DFT results

| Compound | Space group | System | Theory | Remark | Result |
|---|---|---|---|---|---|
| monoclinic HfO$_{2}$($\bar{1}$11) hydroxylated to 2.3 bridged and 2.3 terminal OH groups/nm² | - | surface O atom (bonded to H and Hf, and to Si of the adsorbate; 0.2 Å above the adsorbate-free surface's top heavy atom) beside intact adsorbed SiF2, surface coverage 0.76 nm⁻² | HSE06 ΔSCF on r2SCAN+rVV10 geometries | its lab check passed, but had no case like this | E$_{B}$(O 1s) (adsorbate-free surface E$_{vac}$ = 0, calibrated to one experimental line) 538.22 eV; O 1s binding energy shift relative to the substrate peak 3.02 eV |
| reaction Ru(CH2CHCHCH2)(PhEt)(g) + 6 N2H4(g) → Ru(s) + 12 HCN(g) + 14 H2(g) | - | PhEt: ethylbenzene | ωB97M-V with measured sublimation enthalpies | this method missed its lab check | change in enthalpy on reaction, ΔH, at 298 K 9.62 eV |
| Cu-Al compound Cu$_{3}$Al | Pmmn | substrate-free layer, 1.47 nm thick, parallel to the (100) plane, a shorter than b, 7 atomic layers | PBEsol on rescaled r2SCAN geometries | not checked against measurements | E − E$_{bulk}$ per atom at 0 K 0.158 eV atom⁻¹; excess energy normalized by the nominal surface area at 0 K 1.55 J/m2 |
| hydroxylated α-Al2O3(0001), with 15.3 bridging OH per nm² | - | band of the O-H stretch of weakly hydrogen-bonded OH bonded to two Al (one mode per cell) at the reacting site after the step O-H* + Hf(MeCp)2Me(OMe) → O-Hf(MeCp)2(OMe)* + CH4, 1.4 nm² cell | r2SCAN+rVV10 | not checked against measurements; the product may have lower forms | out-of-plane IR intensity per cell 26 km/mol |
| surface dissociation step HfBr$_{4}$* + * → HfBr$_{3}$* + Br* on Hf/N-terminated HfN(100) | - | - | rev-vdW-DF2 | - | d$_{TS}$(Hf-Br), breaking bond 3.88 Å; magnitude of the imaginary vibrational wavenumber at the saddle point, slab kept rigid 38 cm-1; transition-state net Bader charge of the adsorbate -1.11 e; ZPE correction to the forward barrier -0.01 eV |
| short-circuited TiN(111)/Hf$_{0.5}$Zr$_{0.5}$O$_{2}$(001)/TiN(111) capacitor with a polar Pca2_1 film and Ti-terminated electrodes | - | 8 cation planes thick, ordered alloy, rock-salt TiN strained to fit the film, abrupt single-domain model, polarization counted from cubic fluorite, with 1/2 O removed and 1/2 N added for each outermost cation at its top interface, polarized away from the top interface | r2SCAN+rVV10 | the same calculation in HSE06 missed its lab check; the film became distorted at an interface | Φ$_{n}$ (P pointing away from the interface) 1.12 eV; electron injection barrier at the electrode to which the polarization points 0.41 eV; Φ$_{p}$ (P pointing away from the interface) 3.45 eV; hole Schottky barrier height with polarization pointing toward the interface 4.16 eV |
| bilayer of H-WSTe (S-W-Te from the bottom) sliding from AbA BcB to AbA CaC stacking | - | sites labeled bottom to top, uppercase for anions and lowercase for cations | optB86b-vdW | not checked against measurements; rough, as the gap is nearly or fully closed; sensitive to the choice of valence shells | interlayer binding energy (in AbA BcB stacking) 26.42 meV/Å²; sliding barrier out of AbA BcB stacking 25.95 meV per unit cell; sliding barrier per area (out of AbA BcB stacking) 2.680 meV/Å²; barrier to interlayer sliding (initial stacking AbA CaC) 9.19 meV per unit cell; peak interlayer shear stress (out of AbA BcB stacking) 630 MPa |
| monoclinic HfO$_{2}$(010) sandwiched between Mo(110) electrodes with 5.6 additional O atoms/nm² | - | O atom (bonded to 1 Al at 2.06 Å and 3 Hf at 2.08 to 2.23 Å; bonded to the added Al; 4.4 Å into the monoclinic HfO2(010) from the electrode's outer plane) at Al on Hf's site (3.3 Å into the monoclinic HfO2(010) from the electrode's outer plane) in a stack | LAK ΔSCF on r2SCAN geometries | atoms' shifts narrowly missed their lab check; one small model of the interface; atoms move off their sites; the shift's zero is unsure by a few tenths of an eV | binding-energy shift of the O 1s photoelectron line from its mean position in defect-free m-HfO$_{2}$(010) at 3–5.5 Å from the metal 0.10 eV |